At the HSEsol level, the Sc$_\text{Fe}$ defect (site 1 of 2) in Fe$_3$O$_4$ (#38) (1 out of 18) shows a total magnetization of the cell of 5 μB and a largest local spin magnetic moment μ$_{spin}$ of 4.088 μB.

At the MGGAC level, a 2D slab of ordered GaTe$_{0.5}$S$_{0.5}$ (#12) (number of layers: 1) shows a computed E$_g$ of 2.3 eV.

According to r²SCAN, a (111) thin film of Cs$_2$MnBr$_6$ (slab thickness of about 12 Å, surface indexed in the ordered cell) has a net spin moment of 0.3 Bohr magnetons per atom.

At the LDA level, the (100) surface plane of PbCdSnTe$_3$ (#44) (film thickness 6.6 Å) (remark: doubtful) shows a density of electronic states g(E) within roughly 0.2 eV on either side of the Fermi level of 0.386 states/eV per atom.